First-principles data

α-Al2O3, substitutional germanium impurity at the aluminum site neighboring a substitutional calcium impurity at the aluminum site, in its lowest form at each charge / r2SCAN (remark: the supercell may bias an open shell's anisotropy; not checked against measurements) / lowest principal value of the elastic dipole (positive if it expands the crystal) (charge +2, Fermi level at the valence band top): 17.2 eV / middle principal value of the elastic dipole (positive if it expands the crystal) (charge +2, Fermi level at the valence band top): 21.3 eV / highest principal value of the elastic dipole (positive if it expands the crystal) (charge +2, Fermi level at the valence band top): 32.7 eV